First-principles data

With PBE, we obtain for Cu₃Au₂Co (P2/m) a magnetic moment of 0.27 μB per atom.
Calculations on Ga2PSb (P-4m2) (P-4m2 order with 50% unlike pairs) with SevenNet-0 (machine-learned potential) yield a volume of 24.7 Å³ per atom.
Calculations on an isolated sheet of Bi₃SbTe₆ with HSE06@PBE yield an electron affinity of 4.29 eV.
Calculations on ordered Mg₀.₅Zn₀.₅O (P4/mmm) (under biaxial strain of -1.5% in the (001) plane) with PBEsol yield a volume of 9.4 Å³ per atom.
With PBE+U, we obtain for Sn₃Mn₅Li₄O₁₆ (Cm) a magnetic moment of 0.68 μB per atom.
Calculations on ScKN₂I₂ (P4/mbm) with TPSS yield a density of states within about 0.4 eV of the Fermi level of 0.373 states/eV per atom.
Calculations on Ti₂CaBaO₆ (Pmm2) with PBEsol yield an electron effective mass of 0.67 electron masses.
With PBE0@PBE, we obtain for Na5InS4 (P21/m) (+1.5% biaxial strain in the (010) plane) a calculated band gap of 3.74 eV.